DFT results

r²SCAN gives TaTiHfNb$_{3}$Si$_{4}$ (Pm) a Nb–neighbour distance averaged over the 6 closest atoms of 2.657 Å and a Hf–neighbour distance averaged over the 6 closest atoms of 2.685 Å.
PET-OMat-S+D3(BJ) (machine-learned potential) predicts that LuClI$_{2}$ (P2$_{1}$/m) has a bulk modulus B$_{0}$ of 16 GPa.